Computed values

BiSb3Se4Te2, 2D sheet by PBEsol+D3(BJ) -> valence band maximum below the vacuum level 5.6 eV
(110) Co2ZnGe surface (P4/mmm, #123), d_slab = 8.0 Å by optB86b-vdW -> electron work function 4.9 eV
(001) CrNi2 surface (I4/mmm, #139), d_slab = 10.7 Å by DFT-r2SCAN -> surface energy per unit area 2.5 J/m²
(100) LaZnSi surface (I-4m2, #119), d_slab = 4.2 Å by r2SCAN+SOC -> valence band maximum below the vacuum level 2.9 eV
(110) Co2Pt surface (I4/mmm, #139), d_slab = 7.4 Å by DFT-PBEsol -> average distance from each atom to its closest neighbor 2.398 Å, film thickness (nucleus to nucleus) 5.658 Å, separation of the closest pair of atoms 2.304 Å
ZrBr2I2 (P-1, #2), neutral copper at an interstitial site (Cu_i), 30-atom cell, μi = μi(pure element) by HSE06+D3(BJ) (remark: doubtful: it includes the strain energy of another functional's geometry) -> E_f 1.3 eV
Sn2Si4C3Ge3 (P1, #1), neutral tin on the germanium site (Sn_Ge) (next to 3 Si and 1 Sn), 24 atoms per supercell by DFT-PBEsol -> DOS near EF (about ±0.4 eV) 0.207 states/eV per atom
Zr3N2S (P63/mmc, #194), substitutional bromine on the sulfur site (Br_S), substituted fraction x = 1/6 by DFT-PBEsol -> substitutional energy 2.1 eV
WPd4 (R-3m, #166), neutral carbon at an interstitial site (C_i), 35 atoms per supercell by DFT-r2SCAN -> largest displacement of a host atom 0.082 Å
In3Te4 (R-3m, #166), substitutional zinc on the indium site (Zn_In) (site 1 of 2), substituted fraction x = 1/12 by r2SCAN+D3(BJ) -> substitutional energy 0.4 eV
V2Pt3S3Se7 (Cm, #8), 2D sheet, 1 ML by DFT-PBEsol -> maximum local spin moment 1.079 μB
Cd5STe4 (C2/m) by rMS-RPBEl -> DOS near EF (about ±0.4 eV) 0.314 states/eV per atom